Relaxed structures from a DFT study of interstitial H in amorphous In-Hf-Zn oxide (In:Hf:Zn = 3:1:2)

They can include metastable forms and reference structures, such as a clean host or a free molecule. Learned potentials proposed many of the starting structures, and made any amorphous part.

A periodic cell (HHf10In30O85Zn20, charge -1), relaxed in HSE06:
146
Lattice="12.2729 0 0 0 12.2729 0 0 0 12.2729" pbc="T T T"
O 6.309 2.032 0.14
O 8.337 4.135 0.116
Hf 8.755 10.534 0.205
Zn 8.27 1.956 0.526
In 6.442 4.886 0.65
In 1.906 0.57 0.795
O 12.121 9.95 0.85
O 3.235 2.287 0.937
Zn 10.156 6.911 0.918
Zn 2.904 4.387 1.042
O 2.187 7.786 1.002
O 10.499 2.516 1.194
Zn 1.793 9.644 1.164
O 9.529 8.729 1.266
Zn 4.311 7.426 1.354
O 5.077 9.259 1.524
O 5.125 0.033 1.736
O 6.288 6.679 1.662
O 9.838 11.607 1.655
O 4.748 4.241 1.761
In 5.173 2.127 1.91
In 12.211 3.668 1.874
O 10.75 5.339 1.927
In 7.499 8.365 1.871
Zn 11.11 0.78 2.018
Zn 9.235 4.019 1.989
O 7.464 10.626 1.962
O 0.657 1.493 2.139
O 2.282 11.219 2.093
O 1.555 4.863 2.346
O 8.001 1.562 2.457
In 10.944 9.671 2.536
O 7.354 4.31 2.766
In 1.439 6.909 2.755
Hf 5.537 10.698 2.797
O 3.607 6.671 3.041
O 8.746 6.96 3.218
O 11.73 7.796 3.154
Hf 8.516 12.07 3.313
Zn 4.163 4.818 3.515
Zn 1.602 2.019 3.705
In 6.967 6.205 3.779
O 6.357 8.473 3.811
O 10.474 0.546 3.933
O 5.652 2.31 3.921
In 10.55 6.083 3.914
O 0.052 3.26 4.036
O 9.418 10.175 4.02
O 9.534 3.774 4.128
In 2.042 10.74 4.133
O 3.064 3.352 4.232
O 1.976 8.512 4.239
O 12.227 10.243 4.239
Hf 7.621 2.857 4.253
O 4.149 10.236 4.303
O 6.886 11.274 4.322
In 4.178 8.01 4.481
O 2.465 0.614 4.718
O 0.504 6.145 4.675
O 5.315 5.713 4.84
O 8.218 1.091 5.075
In 10.801 2.327 5.089
In 1.49 4.454 5.207
In 7.741 9.374 5.225
In 4.181 1.853 5.283
Hf 0.141 8.214 5.323
In 10.749 11.185 5.443
O 10.613 7.157 5.727
O 7.188 3.722 6.071
O 7.609 7.466 6.179
O 5.136 0.293 6.299
O 11.632 0.567 6.429
O 1.243 2.76 6.414
O 2.072 10.804 6.417
O 4.215 8.261 6.523
In 4.292 10.485 6.47
In 1.436 0.6 6.612
In 5.341 4.69 6.648
O 2.989 5.167 6.648
O 8.987 10.7 6.604
In 7.337 12.095 6.592
O 6.336 9.995 6.733
O 11.552 9.678 6.787
O 1.195 7.824 6.944
O 10.355 3.172 6.962
O 4.447 2.87 7.161
In 9.248 6.965 7.255
Zn 8.381 3.16 7.545
Zn 6.101 7.991 7.461
In 2.951 7.022 7.732
O 8.747 1.23 7.867
Zn 10.703 1.414 7.964
In 2.417 3.511 7.965
O 5.508 6.133 8.036
In 1.065 9.629 8.088
O 2.584 1.225 8.197
Zn 11.225 4.35 8.191
In 4.702 0.858 8.291
In 10.115 10.05 8.385
O 4.147 11.072 8.473
O 0.714 4.72 8.595
O 9.686 5.505 8.579
O 6.709 12.051 8.642
O 9.264 8.259 8.903
H 9.951 11.716 9.005
O 2.604 8.692 9.243
Zn 5.914 10.369 9.201
O 7.923 3.56 9.427
O 6.215 8.498 9.386
O 11.827 1.684 9.491
O 1.039 11.307 9.46
O 3.112 6.163 9.587
O 11.77 9.265 9.575
In 8.316 0.485 9.76
Zn 1.371 1.001 9.755
O 2.282 3.241 10.025
O 5.223 1.658 10.062
In 5.204 6.187 10.101
Zn 11.041 7.578 10.157
In 3.047 10.771 10.217
Zn 7.873 7.921 10.351
Zn 6.513 3.017 10.531
Hf 8.993 4.946 10.518
O 10.92 4.096 10.568
Hf 0.884 4.72 10.641
O 7.243 6.081 10.716
O 0.456 6.746 10.669
Hf 2.322 7.488 11.089
O 10.152 10.549 11.124
O 4.971 10.814 11.054
O 2.744 0.5 11.158
O 9.309 1.624 11.175
In 3.77 2.541 11.204
O 5.184 4.316 11.217
Hf 12.139 10.632 11.217
O 9.799 6.709 11.327
Hf 11.227 2.157 11.358
O 1.806 9.635 11.46
O 7.612 11.839 11.512
O 4.409 7.511 11.612
Zn 5.508 9.14 11.795
O 12.242 0.332 11.892
O 2.305 5.463 11.875
Zn 5.764 0.057 12
O 7.46 8.965 12
O 0.522 3.298 12.121

A periodic cell (HHf10In30O85Zn20, charge -1), relaxed in r2SCAN:
146
Lattice="12.2729 0 0 0 12.2729 0 0 0 12.2729" pbc="T T T"
O 6.255 2.037 0.19
Hf 8.808 10.415 0.376
Zn 8.227 1.599 0.474
In 1.881 0.594 0.748
In 6.419 4.859 0.66
O 12.025 9.969 0.694
Zn 10.192 6.875 0.84
O 3.221 2.301 0.94
Zn 2.893 4.364 1.038
O 2.152 7.886 0.972
O 10.495 2.521 1.148
Zn 1.702 9.729 1.085
Zn 4.298 7.466 1.321
O 9.558 8.64 1.335
O 5.107 9.266 1.5
Zn 9.197 3.952 1.749
O 6.252 6.643 1.705
O 9.928 11.559 1.734
O 5.125 0.031 1.846
O 4.739 4.244 1.797
In 12.195 3.702 1.855
O 10.673 5.321 1.893
In 7.488 8.299 1.931
Zn 11.115 0.812 2.018
In 5.139 2.136 1.971
O 0.634 1.546 2.076
O 7.525 10.525 2.104
O 2.206 11.253 2.066
O 1.551 4.88 2.361
O 8.068 1.562 2.453
In 11.011 9.662 2.529
O 7.45 4.302 2.709
In 1.431 6.947 2.719
Hf 5.562 10.648 2.836
O 3.582 6.718 2.983
O 11.738 7.775 3.123
Hf 8.579 12.09 3.333
O 8.696 7.009 3.366
Zn 4.07 4.881 3.492
Zn 1.521 1.999 3.692
In 6.95 6.143 3.831
O 10.517 0.572 3.928
In 10.509 6.014 3.925
O 6.327 8.522 3.854
O 5.721 2.368 3.955
O 0.003 3.25 4.03
O 9.459 10.159 4.055
In 2.077 10.742 4.118
Hf 7.701 2.924 4.245
O 3.028 3.358 4.167
O 12.27 10.243 4.209
O 9.581 3.883 4.324
O 1.993 8.505 4.263
O 4.163 10.252 4.32
O 6.92 11.345 4.344
In 4.188 8.008 4.498
O 2.425 0.623 4.675
O 0.461 6.147 4.674
O 5.213 5.813 4.824
O 8.325 1.176 5.083
In 4.149 1.898 5.202
In 10.798 2.316 5.206
In 1.458 4.461 5.175
In 7.804 9.342 5.233
Hf 0.143 8.198 5.322
In 10.798 11.207 5.422
O 10.582 7.209 5.69
O 7.174 3.939 5.977
O 5.003 0.293 6.205
O 7.541 7.503 6.273
In 7.196 12.096 6.347
O 11.707 0.585 6.376
O 1.177 2.784 6.408
In 4.299 10.509 6.547
O 2.127 10.822 6.461
In 1.493 0.617 6.619
In 5.288 4.79 6.636
O 2.956 5.21 6.616
O 4.261 8.332 6.553
O 8.992 10.84 6.593
O 11.579 9.675 6.733
O 6.398 10.118 6.763
O 1.209 7.835 6.952
O 4.399 2.956 7.076
O 10.144 2.797 7.218
In 9.251 6.913 7.224
Zn 8.223 3.256 7.525
Zn 6.107 8.102 7.582
O 7.06 1.462 7.699
In 2.994 7.054 7.742
In 2.347 3.568 7.962
Zn 10.918 1.202 8.102
O 5.323 6.246 8.067
In 1.084 9.654 8.073
In 4.745 1.096 8.175
O 2.618 1.301 8.2
In 10.104 10.033 8.276
Zn 11.151 4.082 8.4
O 9.617 5.376 8.459
O 4.48 11.252 8.536
H 7.312 1.149 8.583
O 0.637 4.726 8.604
O 9.322 8.22 8.875
O 10.408 11.925 9.009
O 2.7 8.763 9.221
Zn 6.253 10.652 9.333
O 7.841 3.612 9.38
O 6.3 8.721 9.424
O 1.131 11.368 9.387
O 12.046 2.002 9.48
O 11.782 9.295 9.541
O 2.953 6.154 9.616
Zn 1.422 1.051 9.779
O 2.438 3.341 10.042
In 8.527 12.105 10.041
O 5.339 1.556 10.053
In 5.09 6.084 10.146
Zn 11.047 7.612 10.134
In 3.163 10.829 10.156
Zn 7.895 7.968 10.338
Hf 8.895 5.008 10.439
O 10.777 4.121 10.542
Zn 6.647 2.877 10.607
Hf 1.022 4.789 10.632
O 7.164 6.16 10.635
O 0.448 6.8 10.714
O 2.797 0.527 11.142
O 9.299 1.551 11.082
Hf 2.292 7.597 11.101
O 9.998 10.544 11.099
Hf 12.065 10.72 11.073
O 5.058 10.854 11.11
In 3.884 2.482 11.206
O 5.221 4.254 11.216
Hf 11.176 2.237 11.302
O 9.747 6.776 11.264
O 1.793 9.75 11.389
O 4.392 7.536 11.579
Zn 5.556 9.114 11.712
O 12.231 0.396 11.787
O 2.36 5.555 11.943
Zn 5.756 0.022 12.149
O 0.491 3.416 12.08
O 7.479 8.944 12.052
O 7.691 11.971 12.093
O 8.28 4.167 12.266

A periodic cell (HHf10In30O85Zn20, charge -1), relaxed in HSE06:
146
Lattice="12.2729 0 0 0 12.2729 0 0 0 12.2729" pbc="T T T"
O 6.233 2.003 0.178
Hf 8.832 10.404 0.393
Zn 8.204 1.554 0.478
In 1.874 0.597 0.746
In 6.402 4.851 0.67
O 12.012 9.948 0.7
Zn 10.189 6.873 0.821
O 3.231 2.293 0.921
Zn 2.898 4.356 1.044
O 2.166 7.893 0.989
O 10.511 2.541 1.149
Zn 1.685 9.732 1.09
Zn 4.292 7.489 1.324
O 9.555 8.629 1.361
O 5.145 9.262 1.499
Zn 9.189 3.954 1.729
O 6.263 6.639 1.702
In 12.191 3.722 1.845
O 4.742 4.228 1.808
O 9.942 11.557 1.752
O 5.128 0.017 1.87
O 10.659 5.33 1.909
In 7.478 8.305 1.936
Zn 11.114 0.836 2.039
In 5.137 2.121 1.959
O 0.643 1.577 2.062
O 7.54 10.517 2.116
O 2.178 11.265 2.071
O 1.539 4.896 2.334
O 8.081 1.555 2.456
In 11.01 9.654 2.544
O 7.445 4.292 2.71
In 1.445 6.948 2.732
Hf 5.576 10.633 2.854
O 3.593 6.729 3.003
O 11.748 7.776 3.137
Hf 8.588 12.082 3.344
O 8.671 7.008 3.393
Zn 4.076 4.884 3.5
Zn 1.52 2.023 3.688
In 6.931 6.121 3.787
O 10.514 0.583 3.946
O 5.709 2.356 3.934
In 10.493 6.035 3.918
O 6.322 8.534 3.861
O 12.27 3.266 4.029
O 9.467 10.159 4.066
In 2.076 10.75 4.118
Hf 7.697 2.913 4.245
O 3.019 3.375 4.18
O -0.001 10.248 4.212
O 9.567 3.871 4.331
O 1.995 8.517 4.261
O 4.154 10.25 4.319
O 6.927 11.333 4.346
In 4.189 8.02 4.508
O 2.422 0.635 4.669
O 0.494 6.155 4.668
O 5.233 5.806 4.83
O 8.303 1.163 5.079
In 4.15 1.902 5.187
In 10.802 2.33 5.206
In 1.452 4.465 5.19
In 7.797 9.349 5.242
Hf 0.157 8.194 5.318
In 10.802 11.204 5.427
O 10.605 7.18 5.693
O 7.153 3.913 5.977
O 4.988 0.299 6.197
O 7.564 7.548 6.313
In 7.19 12.089 6.343
O 11.719 0.58 6.367
O 1.171 2.79 6.401
O 2.128 10.832 6.457
In 1.495 0.622 6.598
In 5.286 4.787 6.639
O 2.943 5.209 6.633
O 4.254 8.337 6.554
In 4.292 10.517 6.55
O 8.99 10.83 6.582
O 11.585 9.674 6.732
O 6.382 10.138 6.755
O 1.221 7.848 6.957
O 4.386 2.956 7.05
O 10.151 2.794 7.209
In 9.27 6.931 7.222
Zn 8.219 3.221 7.517
Zn 6.104 8.105 7.595
O 7.059 1.431 7.697
In 2.993 7.054 7.742
In 2.336 3.556 7.953
Zn 10.935 1.2 8.095
O 5.296 6.236 8.071
In 1.085 9.655 8.077
In 4.721 1.102 8.152
O 2.598 1.304 8.184
In 10.113 10.036 8.265
Zn 11.134 4.084 8.432
O 9.614 5.399 8.453
O 4.461 11.267 8.532
H 7.276 1.111 8.581
O 0.639 4.707 8.622
O 9.342 8.233 8.865
O 10.376 11.923 8.979
O 2.696 8.773 9.226
Zn 6.244 10.679 9.329
O 7.822 3.616 9.362
O 6.308 8.75 9.425
O 1.137 11.351 9.394
O 12.048 1.983 9.493
O 11.785 9.3 9.545
O 2.944 6.17 9.617
Zn 1.419 1.028 9.777
O 5.326 1.586 10.006
O 2.494 3.355 10.027
Zn 11.068 7.601 10.128
In 8.54 12.096 10.057
In 5.076 6.068 10.15
In 3.162 10.83 10.157
Zn 7.902 7.981 10.319
Hf 8.861 5.017 10.413
O 10.686 4.061 10.511
Zn 6.64 2.877 10.601
Hf 1.11 4.811 10.625
O 7.149 6.179 10.586
O 0.474 6.799 10.733
O 2.796 0.524 11.147
O 9.302 1.52 11.109
Hf 2.31 7.616 11.108
O 10.007 10.566 11.109
Hf 12.074 10.714 11.084
O 5.042 10.846 11.11
In 3.899 2.458 11.199
O 5.226 4.256 11.231
O 9.759 6.761 11.249
Hf 11.167 2.249 11.303
O 1.8 9.755 11.4
O 4.403 7.541 11.569
Zn 5.587 9.104 11.682
O 12.249 0.388 11.794
O 2.427 5.57 11.943
O 0.469 3.477 12.053
O 7.506 8.937 12.059
O 7.691 11.937 12.108
Zn 5.759 12.242 12.192
O 8.249 4.194 12.261

A periodic cell (HHf10In30O85Zn20, charge -1), relaxed in r2SCAN:
146
Lattice="12.2729 0 0 0 12.2729 0 0 0 12.2729" pbc="T T T"
Hf 8.65 10.561 0.086
O 6.769 2.849 0.297
O 8.871 5.062 0.31
Zn 8.347 1.656 0.53
In 6.675 4.995 0.71
In 2.02 0.591 0.853
O 3.327 2.33 0.934
O 12.189 10.079 0.889
Zn 2.963 4.413 1.006
O 2.13 7.817 1.011
O 9.539 8.649 1.107
O 10.448 2.457 1.173
Zn 9.741 6.654 1.214
Zn 1.865 9.688 1.193
Zn 4.342 7.344 1.4
O 5.202 0.174 1.61
O 4.917 9.305 1.628
O 9.781 11.561 1.606
O 4.814 4.372 1.696
In 5.361 2.289 1.835
O 6.301 6.751 1.778
Zn 11.16 0.679 1.92
In 12.271 3.634 1.921
Zn 9.318 3.947 1.989
In 7.524 8.431 1.955
O 7.426 10.624 1.955
O 0.675 1.492 2.136
O 10.891 5.251 2.089
O 2.461 11.238 2.118
O 1.646 4.812 2.385
O 7.986 1.542 2.483
In 10.925 9.588 2.471
O 7.477 4.349 2.802
In 1.411 6.883 2.751
Hf 5.484 10.806 2.762
O 3.57 6.682 3.046
O 8.849 6.929 3.135
O 11.748 7.784 3.19
Hf 8.561 12.057 3.285
Zn 4.157 4.837 3.47
Zn 1.569 1.965 3.762
O 10.513 0.491 3.859
O 5.702 2.346 3.915
In 7.076 6.274 3.946
O 6.392 8.527 3.855
In 10.626 5.958 4.038
O 9.408 10.11 3.979
O 0.051 3.197 4.109
O 3.093 3.339 4.226
O 12.252 10.26 4.166
In 2.066 10.731 4.163
Hf 7.665 2.902 4.279
O 9.593 3.793 4.262
O 2.012 8.531 4.274
O 4.198 10.291 4.342
O 6.876 11.36 4.296
In 4.197 8.05 4.454
O 2.47 0.586 4.729
O 0.544 6.125 4.695
O 5.294 5.754 4.803
O 8.359 1.163 5.106
In 10.759 2.227 5.145
In 1.514 4.422 5.214
In 4.193 1.855 5.254
Hf 0.131 8.24 5.316
In 7.777 9.376 5.263
In 10.792 11.171 5.421
O 10.635 7.164 5.717
O 7.189 3.828 6.044
O 7.614 7.371 6.083
O 5.058 0.272 6.267
O 11.731 0.576 6.369
In 7.204 12.125 6.372
O 1.304 2.723 6.478
O 4.269 8.273 6.529
In 4.315 10.476 6.548
O 2.128 10.793 6.517
O 8.958 10.867 6.514
In 5.271 4.689 6.584
In 1.551 0.585 6.69
O 2.984 5.162 6.651
O 11.563 9.67 6.698
O 6.413 10.032 6.825
O 1.163 7.83 6.976
O 4.471 2.861 7.189
O 10.208 2.887 7.156
In 9.355 7.279 7.362
Zn 6.123 7.834 7.406
Zn 8.401 3.718 7.56
In 2.938 7.056 7.719
Zn 10.965 1.307 8.03
In 2.428 3.549 8.011
O 5.356 6.085 8.019
In 0.914 9.648 8.102
O 7.074 0.902 8.181
Zn 11.157 4.286 8.215
In 4.909 0.987 8.334
O 2.742 1.196 8.295
O 9.48 5.385 8.256
In 9.587 9.889 8.382
O 0.643 4.753 8.569
O 4.505 11.137 8.551
O 10.046 12.046 8.823
O 2.585 8.762 9.225
Zn 6.105 10.157 9.251
O 6.176 8.207 9.358
O 11.977 1.849 9.544
O 7.909 3.673 9.457
O 1.069 11.364 9.46
O 2.933 6.182 9.596
O 11.578 9.44 9.598
O 7.965 10.533 9.722
H 10.419 11.856 9.709
Zn 1.447 1.052 9.805
In 8.159 0.378 9.856
O 2.189 3.21 10.045
In 5.064 6.103 10.093
In 3.099 10.759 10.101
Zn 11.137 7.726 10.228
O 5.418 1.369 10.406
O 10.859 4.228 10.502
Hf 8.989 5.085 10.456
O 9.435 7.068 10.513
Zn 6.528 3.051 10.558
Hf 0.888 4.787 10.624
Zn 7.638 7.822 10.551
O 4.948 4.139 10.842
O 0.399 6.816 10.76
O 9.292 1.723 11.034
O 7.006 5.91 10.991
O 4.982 10.662 11.041
In 3.745 2.482 11.146
Hf 2.291 7.551 11.143
O 2.811 0.46 11.191
O 10.21 10.921 11.224
Hf 11.204 2.243 11.345
Hf 12.191 10.747 11.263
O 1.838 9.689 11.466
O 4.352 7.457 11.665
O 0.009 0.447 11.919
O 2.274 5.507 11.9
Zn 5.579 12.237 11.924
O 7.558 12.215 11.92
Zn 5.372 9.088 11.961
O 0.44 3.422 12.12
O 7.319 8.98 12.09

A periodic cell (HHf10In30O85Zn20, charge -1), relaxed in HSE06:
146
Lattice="12.2729 0 0 0 12.2729 0 0 0 12.2729" pbc="T T T"
Hf 8.669 10.564 0.129
O 6.749 2.85 0.302
O 8.871 5.057 0.323
Zn 8.312 1.635 0.525
In 6.69 4.988 0.731
In 2.001 0.601 0.843
O 3.325 2.33 0.907
O 12.154 10.039 0.871
Zn 2.96 4.422 0.983
O 2.147 7.809 1.016
O 9.514 8.654 1.147
O 10.462 2.464 1.181
Zn 9.716 6.646 1.234
Zn 1.83 9.682 1.179
Zn 4.345 7.356 1.405
O 5.199 0.181 1.601
O 4.955 9.308 1.638
O 9.792 11.568 1.633
O 4.809 4.379 1.682
In 5.333 2.295 1.819
O 6.318 6.748 1.781
In 0.003 3.647 1.921
Zn 11.153 0.71 1.964
Zn 9.326 3.936 2.026
In 7.499 8.444 1.96
O 7.431 10.633 1.971
O 0.686 1.516 2.139
O 10.892 5.25 2.112
O 2.414 11.245 2.104
O 1.644 4.83 2.354
O 8.007 1.535 2.488
In 10.923 9.588 2.483
O 7.47 4.348 2.815
In 1.435 6.888 2.756
Hf 5.493 10.827 2.761
O 3.59 6.7 3.07
O 8.852 6.916 3.154
O 11.765 7.794 3.193
Hf 8.562 12.056 3.313
Zn 4.181 4.845 3.466
Zn 1.589 2.001 3.757
O 10.507 0.506 3.897
O 5.687 2.333 3.887
In 7.074 6.272 3.931
O 6.402 8.506 3.869
In 10.65 5.998 4.026
O 9.414 10.115 3.991
O 0.063 3.221 4.115
O 3.1 3.364 4.241
O 12.255 10.277 4.156
In 2.066 10.751 4.153
Hf 7.657 2.883 4.28
O 9.583 3.743 4.252
O 2.02 8.556 4.266
O 4.195 10.301 4.332
O 6.868 11.345 4.298
In 4.198 8.083 4.454
O 2.479 0.606 4.722
O 0.584 6.136 4.683
O 5.329 5.718 4.811
O 8.312 1.135 5.106
In 4.202 1.862 5.247
In 10.787 2.244 5.152
In 1.53 4.436 5.231
Hf 0.153 8.253 5.306
In 7.772 9.382 5.266
In 10.801 11.174 5.428
O 10.673 7.142 5.727
O 7.189 3.793 6.054
O 7.645 7.4 6.096
O 5.053 0.278 6.267
O 11.751 0.577 6.371
In 7.194 12.113 6.387
O 1.313 2.738 6.475
O 4.277 8.267 6.523
In 4.31 10.483 6.544
O 2.135 10.81 6.498
O 8.958 10.863 6.506
In 5.282 4.674 6.592
In 1.565 0.598 6.672
O 2.988 5.171 6.679
O 11.586 9.676 6.677
O 6.4 10.047 6.809
O 1.171 7.848 6.971
O 4.462 2.856 7.174
O 10.218 2.877 7.153
In 9.38 7.274 7.351
Zn 6.136 7.807 7.408
Zn 8.406 3.717 7.569
In 2.93 7.08 7.708
Zn 10.972 1.293 8.034
In 2.425 3.551 8.011
O 5.444 6.042 8.028
In 0.902 9.658 8.102
O 7.058 0.868 8.202
Zn 11.147 4.276 8.232
In 4.897 0.978 8.328
O 2.732 1.198 8.285
O 9.482 5.392 8.26
In 9.557 9.88 8.371
O 4.484 11.137 8.543
O 0.639 4.748 8.576
O 10.043 12.03 8.822
O 2.562 8.785 9.213
Zn 6.087 10.145 9.237
O 6.179 8.197 9.358
O 7.916 3.672 9.47
O 1.065 11.356 9.461
O 11.965 1.846 9.559
O 2.988 6.237 9.575
O 11.566 9.444 9.593
O 7.953 10.527 9.668
H 10.406 11.824 9.705
Zn 1.438 1.045 9.799
In 8.167 0.348 9.857
O 2.183 3.214 10.035
In 5.081 6.102 10.086
In 3.083 10.756 10.098
Zn 11.142 7.721 10.214
O 5.391 1.373 10.395
O 10.847 4.217 10.509
Hf 8.981 5.088 10.466
O 9.434 7.066 10.517
Zn 6.508 3.057 10.55
Hf 0.862 4.772 10.624
Zn 7.636 7.825 10.565
O 0.406 6.807 10.744
O 4.925 4.133 10.799
O 9.283 1.696 11.043
O 7.004 5.899 11.013
O 4.96 10.653 11.03
In 3.732 2.482 11.126
Hf 2.3 7.542 11.131
O 2.796 0.46 11.193
O 10.195 10.925 11.224
Hf 12.18 10.737 11.257
Hf 11.191 2.227 11.363
O 1.825 9.683 11.461
O 4.358 7.458 11.668
O 0.006 0.435 11.925
O 2.274 5.502 11.859
Zn 5.568 12.23 11.903
O 7.551 12.187 11.908
Zn 5.376 9.092 11.96
O 0.426 3.418 12.123
O 7.327 8.998 12.098

A periodic cell (Hf10In30O85Zn20), relaxed in r2SCAN:
145
Lattice="12.2729 0 0 0 12.2729 0 0 0 12.2729" pbc="T T T"
Hf 8.636 10.465 0.11
O 8.827 5.306 0.172
O 6.895 2.914 0.273
In 6.595 5.09 0.434
Zn 8.417 1.61 0.531
O 3.476 2.523 0.956
Zn 3.011 4.56 1.01
O 2.12 8.013 1.026
In 2.616 0.608 1.081
O 10.409 2.506 1.097
Zn 1.75 9.887 1.192
O 12.208 10.652 1.2
Zn 4.293 7.516 1.357
O 9.299 8.666 1.365
Zn 9.606 6.692 1.461
O 9.685 11.637 1.482
Zn 11.487 0.305 1.642
O 5.059 0.363 1.551
Zn 9.28 4.012 1.684
O 4.893 4.503 1.723
O 6.359 6.756 1.681
In 5.556 2.45 1.867
In 0.007 3.589 1.877
O 5.081 9.26 1.913
O 7.319 10.769 1.9
O 0.864 1.403 1.976
In 7.214 8.61 1.988
O 10.861 5.191 2.1
O 2.837 11.153 2.251
O 1.637 4.852 2.373
O 7.876 1.528 2.453
In 10.91 9.582 2.478
O 7.571 4.238 2.707
In 1.44 6.929 2.725
Hf 5.326 10.989 2.766
O 3.619 6.743 3.015
O 11.769 7.8 3.151
Hf 8.568 12.078 3.211
O 8.918 6.757 3.355
Zn 4.121 4.878 3.476
In 7.014 6.113 3.642
Zn 1.551 1.895 3.707
O 10.574 0.445 3.783
O 5.74 2.421 3.974
O 9.398 10.151 3.982
O 0.068 3.126 4.052
In 10.629 5.756 4.119
O 6.544 8.291 4.091
O 3.084 3.352 4.201
Hf 7.748 2.923 4.286
O 2.059 8.5 4.319
O 0.039 10.2 4.259
In 2.111 10.693 4.251
O 6.837 11.394 4.25
O 9.633 3.799 4.495
In 4.294 8.075 4.47
O 4.246 10.312 4.454
O 0.521 6.114 4.68
O 2.476 0.599 4.76
O 5.348 5.746 4.797
O 8.418 1.154 5.048
In 10.797 2.136 5.152
In 1.515 4.413 5.168
In 4.198 1.932 5.267
Hf 0.131 8.21 5.283
In 7.84 9.423 5.339
In 10.807 11.193 5.354
O 10.676 7.119 5.752
O 7.196 3.785 6.071
O 5.031 0.355 6.315
In 7.186 12.238 6.303
O 11.788 0.503 6.403
O 1.263 2.792 6.514
O 8.989 10.992 6.545
In 5.323 4.72 6.597
O 2.994 5.224 6.622
O 4.322 8.325 6.583
In 4.3 10.546 6.631
O 2.144 10.84 6.575
In 1.584 0.659 6.74
O 11.394 9.622 6.721
O 6.403 10.226 6.826
O 7.924 7.94 6.852
O 1.178 7.911 6.96
O 10.209 2.645 7.196
O 4.461 2.933 7.228
Zn 8.461 3.541 7.526
In 9.605 6.988 7.454
Zn 6.092 7.886 7.537
In 2.931 7.105 7.697
In 2.412 3.658 8.021
O 5.388 6.131 8.046
Zn 11.016 1.111 8.13
In 0.945 9.711 8.063
O 7.107 0.852 8.228
O 9.623 5.116 8.166
Zn 11.303 3.939 8.26
In 9.884 10.226 8.318
In 4.914 1.064 8.371
O 2.738 1.274 8.364
O 0.638 4.851 8.591
O 4.575 11.21 8.693
Zn 6.359 10.314 8.848
O 2.554 8.905 9.305
O 10.334 12.033 9.266
O 7.824 3.814 9.392
O 11.581 9.487 9.39
O 1.019 11.509 9.402
O 11.997 2.156 9.471
O 5.981 8.467 9.471
O 2.898 6.32 9.602
O 8.156 10.399 9.586
O 9.406 7.276 9.708
In 8.378 0.352 9.799
Zn 1.388 1.243 9.866
O 2.255 3.411 10.068
In 5.001 6.173 10.102
In 3.003 10.915 10.162
Hf 8.95 5.216 10.271
O 5.367 1.473 10.435
Zn 7.684 8.037 10.374
O 10.809 4.406 10.537
Zn 6.631 2.998 10.578
Hf 0.794 4.906 10.645
Zn 11.011 8.047 10.554
O 7.057 6.151 10.788
O 0.274 6.965 10.84
O 9.144 1.936 10.959
O 5.1 4.296 11.048
Hf 12.033 10.888 11.079
In 3.758 2.638 11.172
Hf 2.189 7.676 11.164
O 2.653 0.627 11.265
Hf 11.079 2.369 11.317
Zn 5.378 9.115 11.387
O 1.494 9.819 11.468
O 10.331 9.866 11.493
O 4.534 10.771 11.547
O 11.784 0.484 11.749
O 4.29 7.534 11.666
O 7.616 12.154 11.757
O 2.198 5.649 11.928
Zn 5.651 12.263 11.865
O 7.234 9.035 12.023
O 0.405 3.47 12.072
